Calculated properties

PBEsol on HSE06 geometries run on monoclinic hafnia [P21/c], S-Ta pair (S_O–Ta_Hf), charge -1, spin 1, on the O site with 3 Hf at a mean 2.08 Å, about C1 symmetry, nucleus: Ta with 6 O at 2.14 to 2.24 Å and 1 S at 2.33 Å, part of the defect and with the most spin (remark: transition-metal guests' couplings missed their lab check; the orbital term is left out, and may be large; the isotropic part lacks core polarization) finished: dipolar hyperfine coupling constant of ¹⁸¹Ta (T in A∥ = a_iso + 2T) = 18.2 MHz
PBEsol ΔSCF on r2SCAN+rVV10 geometries run on bare Rh(111), surface Rh atom (bonded to H and 9 Rh, and to C of the adsorbate; 0.1 Å above the adsorbate-free surface's top heavy atom) beside the adsorbed product of the step AlMe3 → AlMe2* + Me*, coverage 1.01 per nm² (remark: its lab check passed, but had no case like this; the product may have lower forms) finished: Rh 3d5/2 BE (vs. EF, one-point calibration to experiment) = 307.04 eV, ΔBE(Rh 3d5/2) vs. the substrate peak = -0.18 eV
PBEsol on HSE06 geometries run on Si0.75Ge0.25(110)/SiO2 heterostructure with the Si0.75Ge0.25 epitaxially strained to Si, Si dangling bond (backed by three O) with added OH (charge 0; 4.5 Å into the amorphous SiO2 from the interface; nearest its centre are O at 0.5 Å, H at 1.0 Å and Si at 1.3 Å) in a stack (remark: atoms' shifts narrowly missed their lab check; one small model of the interface) finished: initial-state Si 2p binding energy shift due to the defect, for a single atom 1.3 Å from the defect centre = 0.13 eV, initial-state O 1s binding energy shift due to the defect, for a single atom 2.2 Å from the defect centre = -0.05 eV, initial-state O 1s binding energy shift due to the defect, for a single atom 2.4 Å from the defect centre = -0.11 eV, initial-state O 1s binding energy shift due to the defect, for a single atom 2.5 Å from the defect centre = -0.12 eV, initial-state O 1s binding energy shift due to the defect, for a single atom 2.7 Å from the defect centre = 0.43 eV, initial-state O 1s binding energy shift due to the defect, for a single atom 3.2 Å from the defect centre = -0.16 eV
r2SCAN on HSE06 geometries run on monoclinic zirconium dioxide, Mg-Ta pair (Mg_Zr–Ta_Zr), charge -2, spin 1/2, about C1 symmetry, nucleus: Zr with 7 O at 2.06 to 2.28 Å, 3.45 Å from the atom with the most spin (remark: hardly checked against measurements for such a metal; the isotropic part is numerically unsure by about 3 MHz; the isotropic part lacks core polarization; in a test radical the isotropic part was over 25% off the all-electron value) finished: a_iso(⁹¹Zr) = -9.77 MHz